DFT results

r²SCAN+rVV10 run on film of P-4m2 InGaSb2 (100) [zincblende (110)] on I-42d CuInSe2 (101) finished: work of separation = 0.697 J/m², shortest distance across = 2.66 Å, interface dipole = -0.579 eV
r²SCAN+rVV10 run on film of P6_3/mmc TiSe (10-10) on Pm-3m MgAg (100), coincidence cell 3 finished: work of separation = 1.22 J/m², shortest distance across = 2.58 Å, contact potential = -0.229 eV